Calculated properties

Formula; Space group; System; Method; V/N [Å³ per atom]
MgHgTe2; Pmn21; -; HISS; 31.6
GeSi3; P3m1; +2.4% biaxial strain in the (0001) plane; LAK; 22.1
Cd6ZnSe3Te4; R3m; -; PBEsol; 30.6
Ni2Ga2Al; P-3m1; -; GAM; 14.0